| Crystal | Symmetry | System | Theory | Lowest optical phonon frequency at Γ (imaginary shown as negative) [cm⁻¹] |
|---|---|---|---|---|
| rhombohedral GaMn$_{3}$Hf$_{2}$ | R-3m | +1% biaxial (0001) strain at constant perpendicular cell length | PET-OMat-S (machine-learned potential) | 114.6 |